Computed values

[rev-vdW-DF2] N₂H₄(ad) on a Mo(321) slab preloaded with 1.8 acac ligands per nm², 1.67 nm² cell, acac: acetylacetonate (remark: this method missed its lab check on clean surfaces; the layer has a lower arrangement that the search missed; the clean surface's cell may differ in width): change in adsorption energy from the clean surface (positive if weaker) = 0.12 eV